Computed values

crystal  symmetry  theory  remark  compression modulus [GPa]
Ti3TaCu2  P4/mmm  r2SCAN  doubtful: this method may have relaxed the cell to another structure than the given one  144
FeCo5Ni12  Cmmm  PBEsol  -  232
Cs2CuAuCl6  I4/mmm  MACE-MPA-0 (machine-learned potential)  -  14
AuGaTe2  I-42d  PBEsol  -  55
ZrCuGa  P-6m2  MACE-MPA-0 (machine-learned potential)  -  104
Pd9Sn2Bi  P4/mmm  PBEsol  -  169
Cu4Sn3SiP8  C2  PET-MAD-S 1.6 (machine-learned potential)  -  79
MgHgS2  Cm  r2SCAN  -  59
Ba4PoI4  C2/m  PET-MAD-S 1.6 (machine-learned potential)  -  16
NiAu2Zn3  P4/mmm  HSE06  -  130
PtTeSe3S  P1  r²SCAN+rVV10  -  36
Ba3SrLa4N4Se4  P1  PET-OMat-S (machine-learned potential)  -  38
Ba4AgZn  P4/mmm  HISS  -  14
TaPt8  I4/mmm  PET-OMAD-S (machine-learned potential)  -  264
Zn2ZrSn3O10  Cm  rigid-ion Morse (force field)  -  148
AuAg4In  Cmmm  PBEsol  -  117
Ca2Sc2AlSe6  C2/m  PET-MAD-S 1.6 (machine-learned potential)  -  50
TaNb6Mo2  C2/m  PBEsol  -  203
Ru2Ni3Al5  Cmmm  PET-OMat-S (machine-learned potential)  -  171
In3P2As  Pm  PBEsol  -  63
ScSbO4  Cmmm  PBEsol  -  184
U2Ir2Tl  P4/mbm  PET-OMat-S (machine-learned potential)  -  137
Ba3CaMg2  P4/mmm  PBEsol  -  15
AlGa3P2As2  I4/mmm  MACE-MPA-0 (machine-learned potential)  -  86
Co2Cu5Al  R-3m  EAM (force field)  -  100
CoPt3Ni3  R3m  EAM (force field)  -  194
NaTaBr6  C2/m  PET-OMat-S+D3(BJ) (machine-learned potential)  -  12
Zr3Co3Zn2Hg  Amm2  MACE-MPA-0 (machine-learned potential)  -  127
Y4Co4InGa  C2  r2SCAN  -  80
MgPbP2  I-42d  r2SCAN  -  55
Ca2Ni  Pnma  MACE-MPA-0 (machine-learned potential)  -  27
Ga2Al2PSb2As  Pmm2  PET-OMat-S (machine-learned potential)  -  56